Simulation summary

At the r²SCAN level, a random alloy of GdLaCuO4 [I4/mmm] shows a mean nearest-neighbor Gd–O bond distance of 2.28 Å and a mean nearest-neighbor La–O bond distance of 2.37 Å.

At the r²SCAN+U level, a random solid solution of SrₓCa₁₋ₓV₃O₇ (x = 0.625) [No. 62] shows a mean nearest-neighbor Sr–O bond distance of 2.55 Å and a mean nearest-neighbor Ca–O bond distance of 2.45 Å.